the gas-phase dissociative electron attachment e⁻ + Mo(NtBu)2F2 → Mo(NtBu)2F + F⁻ was studied in B2GP-PLYP-D3(BJ)//ωB97X-D3(BJ) (remark: not checked against measurements), where its thermochemical threshold energy at 0 K equals 2.34 eV.
Within ωB97X-D3(BJ), the gas-phase protolysis Ni(CH2CHCH2)Cp + N2H4 → Ni(CH2CHCH2)(NH2NH) + CpH is found to have a Ni-C distance (reacting bond in the first reactant) of 2.08 Å, a Ni-C Mayer bond order (reacting bond in the first reactant) of 1.74, a Hirshfeld charge on the Ni in the first reactant of 0.10 e, a H-N distance (reacting bond in the second reactant) of 1.02 Å and a H-N Mayer bond order (reacting bond in the second reactant) of 0.99.
Within r2SCAN, O interstitial in an Pt(111)/amorphous Al₂O₃/Pt(111) stack (interface #2, 1.5 Å from the electrode's outermost atomic layer, 9.9×10¹³/cm²) (remark: one site in one model; includes a wider rearrangement of the stack; not checked against measurements) is found to have a formation energy at the electrode's Fermi level (against O2 molecules) of -1.33 eV.
a shorted capacitor of tetragonal (P4mm) BaTiO3 (001) between Ir-ended IrAl(001) electrodes (17 cation planes thick, ending in BaO, CsCl-type IrAl strained to fit the film, abrupt single-domain model) was studied in PBEsol on r²SCAN+rVV10 geometries (remark: the same calculation in r2SCAN+rVV10 missed its lab check; the electrode is strained by up to 6.2%; carriers spilled into the film in r2SCAN+rVV10, so barriers and fields reflect a pinned band edge, not the interface; includes any change in the interface's bonding), where its change in the electron barrier on polarization switching (pointing away from the electrode minus toward it) equals -0.86 eV.
Within r2SCAN, an O atom (bonded to 1 In and 2 Ga; 2.95 Å from the defect) at an O vacancy holding one H (charge -1; as H on metal; the missing O was bonded to 2 In and 1 Ga; nearest metals Ga at 1.7 Å, In at 2.6 Å, Ga at 3.2 Å, Zn at 3.3 Å and In at 3.5 Å) in a-InGaZnO₄ at a low density of 4.75 g/cm³ (remark: not checked against measurements; a learned potential made the glass; it may ionize in a larger cell; metals trap two of the electrons, and in HSE06 such forms are almost never as stable as charge +1; without the cell's charged background, about 0.2 eV higher per unit of positive charge; with the core hole its sign may differ) is found to have an initial-state O 1s binding-energy shift (relative to its element's mean in the defect-free film) of -0.03 eV and an initial-state O 1s binding-energy shift (relative to the same atom without the defect) of -0.17 eV.
Within LAK on r²SCAN geometries, an O atom (bonded to 2 In and 2 Zn; 2.81 Å from the defect) at interstitial H (charge -1; as a hydroxyl; nearest metals In at 2.5 Å, Zn at 2.7 Å, In at 2.8 Å, In at 2.8 Å and In at 3.1 Å) in amorphous indium gallium zinc oxide with an atomic ratio of In:Ga:Zn = 2:1:3 (remark: such values missed their lab check; a learned potential made the glass; it may ionize in a larger cell; metals trap two of the electrons, and in HSE06 such forms are almost never as stable as charge +1; includes a lasting rearrangement of the glass) is found to have a quadrupole coupling C_Q of ¹⁷O of -0.98 MHz.
Within CCSD(T)//ωB97X-D3(BJ), gaseous HNO3 (name: nitric acid) (remark: not checked against measurements) is found to have an adiabatic ionization energy (the cation is in loosely held pieces) of 11.03 eV, an adiabatic electron affinity (the anion is much stretched) of 0.77 eV and an anion vertical detachment energy (the anion is much stretched) of 2.88 eV.
The reaction C3H7O* + H* → iPrOH at a full inhibitor layer of isopropanol (bound by iPrOH + OH* → C3H7O* + H2O; 3.6 per nm²) on amorphous Al₂O₃ with 7.2 OH/nm² (1.11 nm² surface unit cell) was studied in transition-state theory on r²SCAN+rVV10 (remark: this method missed its lab check on layers' densities and losses; one patch of a glass that a learned potential made; the slab has a lower form), where its Arrhenius activation energy of the forward reaction (250 °C) equals 0.76 eV, its log10 of the prefactor of the forward reaction in s⁻¹ (250 °C) equals 12.6, its log10 of the rate constant of the forward reaction in s⁻¹ (250 °C) equals 5.3, its log10 of the reverse rate constant in s⁻¹ (250 °C) equals 9.4, its Arrhenius activation energy of desorption of the gaseous product (250 °C) equals 0.86 eV and its log10 of the prefactor of desorption of the gaseous product in s⁻¹ (250 °C) equals 17.6.
the reaction BC* → B* + C* on Al/Rh-terminated RhAl(110) was studied in harmonic transition-state theory on r²SCAN+rVV10//rev-vdW-DF2 (remark: the same calculation in rev-vdW-DF2 missed its lab check on barriers), where its log10 of the forward rate constant in s⁻¹ (200 °C) equals -2.8, its log10 of the forward rate constant in s⁻¹ (300 °C) equals 0.0, its log10 of the forward rate constant in s⁻¹ (400 °C) equals 2.0 and its log10 of the backward rate constant in s⁻¹ (300 °C, per site at unit coverages) equals 6.3.
the unimolecular decomposition of LaCl₂I(g) to LaCl₂(g) and I(g) was studied in B2GP-PLYP-D3(BJ)//ωB97X-D3(BJ) (remark: not checked against measurements; includes a large, rough spin-orbit shift), where its bond dissociation energy at 0 K equals 3.92 eV.
An O atom (bonded to 3 In at 2.04 to 2.09 Å) in amorphous indium gallium zinc oxide with an atomic ratio of In:Ga:Zn = 5:1:3 (pristine structure from quench run 3) was studied in r2SCAN (remark: such values missed their lab check; a learned potential made the glass), where its quadrupole coupling C_Q of ¹⁷O equals 4.39 MHz and its field-gradient asymmetry η equals 0.33.
Within r²SCAN with a full core hole, an O atom (neighbours In at 2.03 Å (which has 6 O), In at 2.06 Å (5 O), In at 2.16 Å (6 O)) in amorphous indium gallium zinc oxide with an atomic ratio of In:Ga:Zn = 2:1:1 (defect-free quenched configuration #4, spectral broadening 1 eV, measured ZnO peak used as the energy calibration standard) (remark: such values missed their lab check; a learned potential made the glass) is found to have an onset of the O K-edge absorption (where the cross-section reaches 0.25 Mb) of 531.23 eV, a centroid of the O K-edge absorption (over 528 to 548 eV) of 538.17 eV, a peak energy of the O K-edge absorption (1st of 3 peaks) of 532.8 eV, a peak energy of the O K-edge absorption (2nd of 3 peaks) of 535.4 eV and a peak energy of the O K-edge absorption (3rd of 3 peaks) of 538.4 eV.
the P42/mnm phase of SnO₂ containing 1.7×10²¹ bismuth atoms per cm³ in place of 6.25% of its tin atoms (regularly spaced neutral dopants, constrained to the pristine r2SCAN cell, no SO coupling) was studied in TASK on r²SCAN geometries (remark: not checked against measurements; its carriers are neither clearly free nor bound; the conduction band edge is ill-defined), where its shift on doping of the lowest level into which the conduction band edge splits (majority spin) equals -1.464 eV, its spectral weight of the lowest level into which the conduction band edge splits (majority spin) equals 46 %, its shift on doping of the second-lowest level into which the conduction band edge splits (majority spin) equals 0.788 eV and its spectral weight of the second-lowest level into which the conduction band edge splits (majority spin) equals 52 %.
Within harmonic transition-state theory on optB88-vdW//rev-vdW-DF2, the bond-breaking step that turns adsorbed SiClI into adsorbed SiCl plus iodine adatom on Ni/Si-terminated NiSi(111) (remark: the same calculation in rev-vdW-DF2 missed its lab check on barriers; the saddle has no imaginary mode on a rigid slab; the surface itself rearranges; the barrier may be too low, as DFT didn't follow the whole path) is found to have a log10 of the backward rate constant in s⁻¹ (300 °C, per site at unit coverages) of 5.0.
Within r²SCAN+rVV10, HF adsorbed on the clean m-ZrO₂(-111) surface (non-dissociative adsorption, θ = 0.75 nm⁻²) (remark: at best metastable, as a reacted form is lower in r2SCAN+rVV10) is found to have a deformation energy of the surface of 0.25 eV, a deformation energy of the adsorbate of 0.12 eV, an interaction energy of the deformed adsorbate and surface of -0.80 eV, a nonlocal dispersion term of the adsorption energy of -0.10 eV, a zero-point energy change on adsorption of 0.07 eV and a highest harmonic wavenumber of the adsorbate of 2722 cm-1.
Within TASK on r²SCAN geometries, InP (F-43m) with C on 3.7% of the P sites (7.3×10²⁰ cm⁻³) (periodic array of neutral dopants, at the undoped r2SCAN+rVV10 lattice, no spin-orbit coupling) (remark: not checked against measurements) is found to have a Fermi level below the valence band edge of 0.196 eV and a Fermi level below the conduction band edge of 1.810 eV.
The reaction C2H5* → C2H5(g) (desorption of a radical) at a surface N adatom on (0001)-oriented GaN with a surface that is 2×2 reconstructed with N adatoms and otherwise covered by adsorbed hydrogen (co-adsorbed H on an adjacent Ga, slab supercell with 1.05 nm² surface area per side) was studied in HSE06-D3(BJ)//r²SCAN+rVV10 (remark: not checked against measurements), where its desorption energy equals 4.06 eV.
Y-doped polar orthorhombic Hf₀.₅Zr₀.₅O₂ (Pca2₁) with Y on 6.25% of cation sites and charge-compensating vacancies on 1.56% of O sites ((001)-oriented film, ε = +1% (biaxial), one Hf₁₅Zr₁₅Y₂O₆₃ special quasirandom structure, monodomain, x1 along the long cell axis, x3 along P referenced to fluorite) was studied in r2SCAN (remark: not checked against measurements), where its piezoelectric constant e33 equals -1.56 C/m², its piezoelectric constant e31 equals -2.19 C/m², its piezoelectric constant e32 equals -1.67 C/m², its piezoelectric constant e15 equals -0.40 C/m² and its piezoelectric constant e24 equals 0.55 C/m².
Within transition-state theory on rev-vdW-DF2//r²SCAN+rVV10, methanethiol adsorbed on clean W(110) surface (1.13 nm² surface unit cell) (remark: this method missed its lab check on desorption) is found to have a Arrhenius activation energy of molecular desorption (250 °C) of 1.54 eV, a log10 of the rate constant of molecular desorption in s⁻¹ (150 °C) of -1.0, a log10 of the rate constant of molecular desorption in s⁻¹ (250 °C) of 2.6, a log10 of the rate constant of molecular desorption in s⁻¹ (350 °C) of 4.9 and a log10 of the rate constant of molecular desorption in s⁻¹ (450 °C) of 6.6.
Within HSE06, Pt_Pd point defect in a free-standing Cairo-pentagonal PdS₂ monolayer (remark: a hybrid suits the metal reservoir poorly; a lower bound, as the guest's own compounds aren't counted; not checked against measurements) is found to have a formation energy when neutral (S-rich, with Pt from fcc Pt) of -1.44 eV and a formation energy when neutral (Pd-rich, with Pt from fcc Pt) of -0.15 eV.
Within binary-encounter-Bethe (BEB) theory on Hartree-Fock orbitals with an ωB97M-V threshold, gaseous nBuOH (name: 1-butanol) is found to have a peak total electron-impact ionization cross section of 12.4 Å².
Within r2SCAN, interstitial H at the coincidence interface of B20 CoSi(001) with Ta-terminated WC-type TaN(0001) (Γ = 1/1.54 atoms/nm², 8:21 interface supercell, twisted by 0°, TaN lattice strained -0.5% and -1.5%) (remark: this method missed its lab check; an idealized interface, with no sites tried inside the TaN; the host has moments that may be an artifact; the interface was relaxed in a higher electronic state; the conductor would break within itself first) is found to have a Rice-Wang change in the work of separation per solute atom (negative if embrittling) (solute on the TaN fracture surface) of -1.45 eV and a change in the work of separation per area (solute on the TaN fracture surface) of -0.15 J/m².
the oxygen–lanthanum neutral-atom pair in isolation (lowest electronic state found, head-on collision, vs. center-of-mass energy) was studied in scalar-relativistic Hartree-Fock (remark: not checked against measurements), where its distance of closest approach (at 1000 eV) equals 0.4772 Å.
An ordered monolayer of the thiol C12H23F3S (R-SH → RS* + ½ H2, R = 12,12,12-trifluorododecyl) on bare Cu(100) surface (3.16 molecules per square nanometre, with 1 in the computational cell) was studied in BEEF-vdW on rev-vdW-DF2 geometries (remark: this kind of calculation missed its lab check; without the metal adatoms that real thiolates bind; such changes were mostly too negative), where its change in work function on coating equals -0.58 eV.
Within r2SCAN, Al₀.₆₇Sc₀.₃₃N in the flat-layer P6_3/mmc-type hexagonal structure (planarity imposed), 16.7% of cation sites occupied by B (in-plane cell vectors of the wurtzite phase's (0001) plane scaled by 0% biaxial strain, one special quasi-random Al₂₄Sc₁₆B₈N₄₈ cell) (remark: the same calculation in HSE06 missed its lab check) is found to have a computed band gap (counting any defect levels) of 1.79 eV.
Within transition-state theory on r²SCAN+rVV10, the reaction [C4H9S]* + Ru(tmm)(CO)3 → [C4H9S]Ru(tmm)(CO)2* + CO (Ru(tmm)(CO)3 = tricarbonyl(trimethylenemethane)ruthenium) at a full inhibitor layer of butanethiol (bound by BuSH + OH* → C4H9S* + H2O; 3.1 per nm²), less one molecule per cell, on amorphous Ta₂O₅ with 4.7 OH/nm² (1.27 nm² surface unit cell, gas-phase pressure of 10 Pa) (remark: not checked against measurements; an unconfirmed saddle; one patch of a glass that a learned potential made; the slab has a lower form; with estimated vibrations) is found to have a log10 of the prefactor of the reaction from the adsorbed state in s⁻¹ (250 °C) of 12.4 and a log10 of the rate constant of the reaction from the adsorbed state in s⁻¹ (250 °C) of -6.7.
An In atom (bonded to 5 O; 3.71 Å from the defect) at an O vacancy holding two H (charge 0; as two H on metals; the missing O was bonded to 3 In; nearest metals In at 2.0 Å, In at 2.3 Å, In at 2.8 Å, Zn at 3.5 Å and Zn at 3.6 Å) in a-InZnO (In:Zn = 1:5) was studied in HSE06 on r²SCAN geometries (remark: such values missed their lab check, which had only other elements; a learned potential made the glass), where its quadrupole coupling C_Q of ¹¹⁵In equals -209 MHz.
Within HSE06, near-interface oxygen vacancy in a-Al₂O₃/a-In₃GaZn₂O₈ (2.1 Å into the amorphous Al2O3 from interface 2, total charge +2, reaction: H in the O vacancy + H on a nearby anion → the vacancy + H2) (remark: one path at one site in one model; not checked against measurements) is found to have a reverse barrier of 0.72 eV.
Within HSE06, the (Cuᵢ–C_O) defect complex in low quartz (silica) (charge 0, spin 1/2, about C1 symmetry, nucleus: O with 2 Si at 1.61 Å, 3.36 Å from the atom with the most spin) is found to have a principal ¹⁷O hyperfine value (smallest in size) of -3.22 MHz, a principal ¹⁷O hyperfine value (middle in size) of -3.23 MHz, a principal ¹⁷O hyperfine value (largest in size) of -6.08 MHz and a core-polarization part of the isotropic ¹⁷O hyperfine coupling of 0.52 MHz.
the reaction SiF₂(SH)(g) + e⁻ → SiF(SH)⁺(g) + F(g) + 2e⁻ was studied in CCSD(T)//ωB97X-D3(BJ) (remark: not checked against measurements), where its thermochemical threshold energy at 0 K equals 14.04 eV.
Within rev-vdW-DF2, the Langmuir–Hinshelwood step N₂H₄* + Br* → NH₂NH* + HBr* on the (110) surface of Mo precovered with 5.3 Br per nm² (1.12 nm² surface supercell) (remark: the layer rearranges into a higher form than its reference, and a lower one may exist) is found to have a N-H distance in the transition state (breaking bond) of 2.20 Å, a H-Br distance in the transition state (forming bond) of 1.48 Å, a magnitude of the transition state's imaginary frequency (rigid slab) of 289 cm-1, a net Bader charge on the adsorbate in the transition state of -0.41 e and a zero-point correction to the forward barrier of -0.18 eV.
the sodium–tantalum neutral-atom pair in isolation (most stable electronic state found) was studied in scalar-relativistic r²SCAN, where its energy of the next electron configuration found above the lowest (2 Å apart) equals 0.02 eV, its energy of the next electron configuration found above the lowest (2.2 Å apart) equals 0.18 eV, its energy of the next electron configuration found above the lowest (2.4 Å apart) equals 0.25 eV and its energy of the next electron configuration found above the lowest (2.6 Å apart) equals 0.27 eV.